DFT results

compound, symmetry, system, theory, remark, formation energy [eV/atom], lab value
In4GaAlAs2P4, Cm, -, PBEsol, doubtful: it includes the strain energy of another functional's geometry, -0.3, -
Mn2ZnAl, P4/mmm, -, PBEsol, -, -0.1, -
low-temperature covellite (copper monosulfide), -, -, PET-OMat-S (machine-learned potential), -, -0.2, "CuS (covellite, P63/mmc): formation enthalpy = -53.1 kJ/mol (298.15 K)"
CrGaS2Br2, Pmm2, -, rev-vdW-DF2, -, -0.8, -
chalcopyrite copper aluminum telluride, -, -, PBE, -, -0.3, -
Zn3SO2, Cmc21, -, PBE, -, -1.2, -
cesium silver indium chloride double perovskite, Fm-3m, -, r2SCAN+D3(BJ), doubtful: it includes the strain energy of another functional's geometry, -1.7, -
ordered Sn0.5Ge0.5TeSe, -, sheet, MACE-MPA-0 (machine-learned potential), -, -0.1, -
ordered FeGe0.5Si0.5, P-6m2, -, WC, doubtful: it includes the strain energy of another functional's geometry, -0.3, -
Mo3Nb2VS12, -, sheet, PBE, -, -0.9, -
In2GaSb3, P3m1, -, AM05, -, -0.1, -
1T-titanium diselenide, -, -, PBE+rVV10L, doubtful: it includes the strain energy of another functional's geometry, -1.1, -
Tl3SiF7, P4/mbm, -, LDA, doubtful: it includes the strain energy of another functional's geometry, -2.6, -
In2AlSb2As, P3m1, -, PBEsol, -, -0.1, -
Zr3Ge3N8, R-3m, -, PBE, doubtful: it includes the strain energy of another functional's geometry, -0.5, -
TiSiC2, P3m1, -, PW91, doubtful: it includes the strain energy of another functional's geometry, -0.2, -
beta-germanium(IV) nitride, -, -, r²SCAN, -, -0.2, Ge3N4 (phase not stated): formation enthalpy = -15.7 kcal/mol (298 K)
C11b tungsten disilicide, -, -, LDA, doubtful: it includes the strain energy of another functional's geometry, -0.4, formation enthalpy = -91.8 kJ/mol
WMoS2Te2, Cm, -, PBE+D3(BJ), -, -0.5, -
LiInO2, I41/amd, -, r²SCAN, -, -1.9, -
palladium tetrafluoride, I41md, -, SevenNet-0 (machine-learned potential), -, -1.1, -
ordered Hf0.5Zr0.5SnS4, Pm, "sheet, 1 layer thick", r2SCAN+D3(BJ), -, -1.1, -
NiCu9, P-6m2, -, PBEsol, -, 0.0, -
Ta2AsP, Pc, -, PET-OMAD-S (machine-learned potential), -, -0.8, -